InK3Br4 (I4/mmm, no. 139), (100) surface plane, film 13.1 angstroms in thickness by HSE03 → theoretical min. direct gap 3.447 eV
ordered Mg0.4Zn0.6S0.8Se0.2 (Cm, no. 8), (010) surface plane, film 3.9 angstroms in thickness by DFT-HSE06 → theoretical min. direct gap 4.122 eV